Computed values

| formula | symmetry | functional | formation energy from the elements [eV/atom] |
|---|---|---|---|
| V2Al | I4/mmm | DFT (r2SCAN) | -0.23 |
| TlGaO2 | Ima2 | r²SCANh | -1.58 |
| Cd3ZnS4 | P-43m | r²SCAN+rVV10 | -0.82 |
| CaNdAlO4 | I4mm | DFT (r2SCAN) | -3.46 |
| MgMn4O8 | P-1 | r²SCAN+U | -2.07 |
| Ca3ZnO4 | P4/mmm | DFT (r2SCAN) | -2.74 |
| VW2C2 | R-3m | DFT (r2SCAN) | -0.20 |
| Al2BiSb | I-42d | HSE06+D3 | -0.05 |
| Fe2P2O7 | P2_1/c | r²SCAN+U | -2.23 |
| MgHfF6 | Fm-3m | DFT (r2SCAN) | -4.00 |
| ordered As2Te1.5S1.5 | P2_1/m | r²SCAN+rVV10 | -0.02 |
| HgGa4As4Se | Cm | DFT (r2SCAN) | -0.41 |
| 6H-LiBa3Ir2O9 | - | DFT (r2SCAN) | -2.00 |
| olivine-type Mg2SiS4 | - | DFT (r2SCAN) | -1.33 |
| Hf3Zn3C | Fd-3m | DFT (r2SCAN) | -0.54 |
| Bi16O25 | I-42m | r²SCAN+rVV10 | -1.28 |
| Th4SiAs3 | P2/c | r²SCAN+rVV10 | -1.41 |
| VFeCo4Ga2 | P4/mmm | DFT (r2SCAN) | -0.28 |
| SrPrIr4 | F-43m | DFT (r2SCAN) | -0.55 |
| In2V2O7 | Fd-3m | DFT (r2SCAN) | -2.21 |
| Pr3RuGe2 | Pnma | DFT-PBEsol | -0.65 |
| LaCu2Si2 | I4/mmm | DFT (r2SCAN) | -0.62 |
| SmZnSb2 | C222_1 | DFT (r2SCAN) | -0.65 |
| CaZr3O | Cmcm | DFT (r2SCAN) | -0.96 |